Task: estimate the r2SCAN+SOC result for the AlBaSiF(100) surface in P4/nmm (12.6 Å film) (remark: doubtful: it includes the strain energy of another functional's geometry).
Answer: surface formation energy 0.74 J m⁻²

Q: What does HSE12 give for the (100) surface of Sr2CuGaO3S in P4/nmm (7.7 Å film) (remark: doubtful: it includes the strain energy of another functional's geometry)?
A: The surface formation energy is 0.92 J m⁻².

Q: What does PET-OMat-S (machine-learned potential) give for the NbCrCa2O6(010) surface in P21/c (8.2 Å film) (remark: not the ground state)?
A: The surface formation energy is 1.25 J m⁻².

Q: What does PBEsol give for the Be2MgP2(10-11) surface in P-3m1 (14.0 Å film)?
A: The surface formation energy is 0.67 J m⁻².

Task: estimate the HSE03 result for the Sn3Nb2(001) surface in Cmce (10.6 Å film) (remark: doubtful: it includes the strain energy of another functional's geometry).
Answer: surface formation energy 1.45 J m⁻²

Task: estimate the r2SCAN+SOC result for the AlGaPt2Sr(100) surface in I-4m2 (8.4 Å film) (remark: doubtful: it includes the strain energy of another functional's geometry).
Answer: surface formation energy 1.14 J m⁻²

Q: What does HSE06 give for the ZnPd4Sc5(110) surface in P4/mmm (6.9 Å film) (remark: doubtful: it includes the strain energy of another functional's geometry)?
A: The surface formation energy is 1.28 J m⁻².

Q: What does HSE06 give for the TlLi2AsI6(10-10) surface in R-3 (8.3 Å film)?
A: The surface formation energy is 0.06 J m⁻².

Task: estimate the r2SCAN+D3(BJ) result for the MoTa4(100) surface in I4/m (14.6 Å film).
Answer: surface formation energy 3.52 J m⁻²

Q: What does HSEsol give for the Y3Te2S2(001) surface in C2/m (21.5 Å film) (remark: doubtful: it includes the strain energy of another functional's geometry)?
A: The surface formation energy is 0.42 J m⁻².

Task: estimate the r2SCAN+rVV10 result for the CoV10(110) surface in C2/m (7.7 Å film).
Answer: surface formation energy 3.31 J m⁻²

Task: estimate the OFR2 result for the AlAgS2(100) surface in Pna21 (9.9 Å film) (remark: doubtful: it includes the strain energy of another functional's geometry).
Answer: surface formation energy 0.53 J m⁻²

Q: What does HSE06 give for the (110) surface of Nb4Mo in I4/m (10.3 Å film) (remark: doubtful: it includes the strain energy of another functional's geometry)?
A: The surface formation energy is 2.54 J m⁻².

Task: estimate the LDA result for the Sn2Au2CaSr(11-20) surface in P-3m1 (4.8 Å film) (remark: doubtful: it includes the strain energy of another functional's geometry).
Answer: surface formation energy 0.99 J m⁻²

Q: What does PBEsol give for the CdTlBr3(010) surface in Pnma (8.2 Å film) (remark: doubtful: a label or description may not fit the structure that was computed)?
A: The surface formation energy is 0.18 J m⁻².

Task: estimate the PBEsol result for the CuAg9(101) surface in P4/mmm (11.3 Å film).
Answer: surface formation energy 1.25 J m⁻²